PBEsol+DMFT run on AlVO3 (space group P63/mmc, #194) finished: calculated VBM–CBM gap = 1.65 eV